Simulation summary

| Crystal | Case | Theory | Remark | Transition level above valence band of Si (+2/+1) [eV] | Transition level above valence band of Si (+2/0) [eV] | Transition level above valence band of Si (+1/0) [eV] |
|---|---|---|---|---|---|---|
| interstitial oxygen near the interface between SiO<sub>2</sub> and Si(110) | 0.3 Å into the Si from interface 1, bonded to 3 Si at charge +2, bonded to 2 Si at charge 0 | TASK | one site in one model; one charge is only metastable; its depth differs with its charge; the same calculation in HSE06 missed its lab check | -0.30 | -1.18 | -2.06 |